{"compound": "ScGa2AsO6", "space_group": "P-3, no. 147", "method": "r2SCAN+D4", "magnetic moment [μB/atom]": 0.00}
{"compound": "Cs2YInF6", "space_group": "Fm-3m, no. 225", "method": "r²SCAN", "density [g/cm³]": 4.41, "energy above competing phases [meV/atom]": 86, "cohesive energy [eV/atom]": 4.62}
{"compound": "AgCu2VTe4", "space_group": "P-42m", "method": "r2SCAN+rVV10", "volume [Å³/atom]": 26.9}
{"compound": "B2 SmTl", "method": "r²SCAN", "density [g/cm³]": 10.40, "energy above competing phases [meV/atom]": -13, "states at Fermi level [per eV per atom]": 0.61}
{"compound": "ZnGeP2S6", "space_group": "R3", "method": "r²SCAN", "magnetic moment [μB/atom]": 0.00}
{"compound": "NbTcSb", "space_group": "F-43m, no. 216", "method": "isotropic Eliashberg theory in PBEsol", "superconducting temperature by isotropic Eliashberg theory [K]": 13.4}
{"compound": "CaCuAs", "space_group": "P63/mmc, no. 194", "method": "HSE06", "volume [Å³/atom]": 20.1}
{"compound": "La3GeI5", "space_group": "P21/m, no. 11", "method": "a calculation of effective masses (r2SCAN on HSE06+D3's structure, without spin-orbit coupling)", "mean hole mass [mₑ]": 0.55, "density-of-states mass of the electrons [mₑ]": 0.93, "electron mass in the lightest direction [mₑ]": 0.16, "electron mass in the heaviest direction [mₑ]": 20.01, "electrons' distance to the next band at their edge [eV]": 0.45, "density-of-states mass of the holes [mₑ]": 2.31}
{"compound": "La2Cu2Cl", "space_group": "P-6m2, no. 187", "method": "PBEsol", "resistivity at 300 K [μΩ cm]": 120.3}
{"compound": "half-Heusler TaRuSb", "method": "Boltzmann equation in PBEsol", "mean lattice thermal conductivity in PBEsol at 300 K [W/(m K)]": 22.0}
{"compound": "NbTe2Se", "space_group": "P21/m, no. 11", "method": "r2SCAN+rVV10", "formation energy [eV/atom]": -0.51}
{"compound": "ullmannite-type IrSbSe", "space_group": "P213, no. 198", "method": "r²SCAN", "density [g/cm³]": 10.80, "energy above competing phases [meV/atom]": -120, "cohesive energy [eV/atom]": 4.61, "experiment": "density = 11.04 g/cm³ (pyrite type, 298 K, ordered, X-ray density)"}
{"compound": "YP2O6F", "space_group": "I-42d", "method": "HSE06", "calculated least direct gap [eV]": 7.85}
{"compound": "Zr6N", "space_group": "P-31m, no. 162", "method": "anisotropic Eliashberg theory in PBEsol", "superconducting temperature by anisotropic Eliashberg theory [K]": 7.7}
{"compound": "Ti3InC2", "space_group": "R3m, no. 160", "method": "phonons alone in PBEsol, at 300 K", "mean free path of electrons at 300 K [nm]": 20.4}
{"compound": "SrAgP", "space_group": "P63/mmc, no. 194", "method": "HSE06", "calculated band gap [eV]": 0.96}